| crystal | space group | system | theory | remark | result |
|---|---|---|---|---|---|
| YAgTeSe | P2/m | - | HSE06 | - | computed bandgap energy 1.26 eV |
| InGaSeTe | P-6m2, hexagonal | - | rev-vdW-DF2 | - | average volume per atom 30.1 Å³/atom |
| Hg₅STe₄ | Imm2, orthorhombic | - | PET-OMat-S+D3(BJ) (machine-learned potential) | - | average volume per atom 33.1 Å³/atom |
| Rb₂UO₄ | Cmmm, orthorhombic | - | PBEsol | - | bulk modulus B 38 GPa |
| Ag₅Si | P-62m, hexagonal | - | PBEsol | - | DOS near EF (about ±0.2 eV) 0.337 states/eV per atom |
| La₃Au₃Bi₄ | I-43d, cubic | under 0.5 GPa pressure | PET-OMat-S (machine-learned potential) | - | average volume per atom 28.2 Å³/atom |
| C4H9NS3 | P212121 | - | rVV10 | - | directionally averaged hole effective mass (harmonic mean) 1.669 m_0 |
| K₂SCl₄I₂ | I4/mmm, tetragonal | - | r2SCAN | - | average electron effective mass 0.35 m_0 |
| C₁₄H₄S₁₂ | P-1, triclinic | - | DD-r2SCANH | - | computed direct gap Eg,dir 2.985 eV |
| Ni3Cu6Sn2Bi | P3m1 | - | r2SCAN | - | cell length a 4.235 Å; c-axis length 10.90 Å; mass density 9.846 g/cm3; ⟨dNN⟩ 2.561 Å |
| Mg2Co2Ge | P4/mbm | - | PBEsol | doubtful | magnetization M 0.05 μB/atom |
| Pd₃Si₄ | C2/m, monoclinic | (100) plane strained biaxially by +1% | r2SCAN | - | cell length a 11.83 Å; length of lattice vector b 3.708 Å; c-axis length 5.104 Å; mass density 6.435 g/cm3; ⟨dNN⟩ 2.444 Å; shortest Pd nearest-neighbour distance 2.459 Å |
| lakargiite (CaZrO₃) | - | under uniaxial strain of +0.8% in the [010] direction | HSE06 | - | computed direct gap Eg,dir 5.602 eV; median energy of optical transitions 9.919 eV |
| ZnIn₂PbAs₄ | I-42m, tetragonal | - | r2SCAN | - | Poisson's ratio (Voigt–Reuss–Hill average) 0.282; aggregate compressional wave velocity VP 3.976 km s⁻¹; transverse elastic wave velocity in the polycrystal 2.191 km s⁻¹; Debye temperature ΘD from the average sound velocity 240.9 K |
| Y₄Si₅Ge | C2/m, monoclinic | under uniaxial strain of -1% in the [001] direction | PBEsol | - | DOS near EF (about ±0.2 eV) 0.261 states/eV per atom; strain energy Es 0.904 meV atom⁻¹; uniaxial stress σ (positive in tension) -1.468 GPa |
| Mn₃Co₄Al | Cmmm, orthorhombic | (001) plane strained biaxially by +2.25% | PBEsol | - | average volume per atom 11.4 Å³/atom |